Computed values

TaN (10-16) twin boundary (WC type)
functional: r2SCAN
remark: not checked against measurements
grain boundary energy: 2.671 J/m²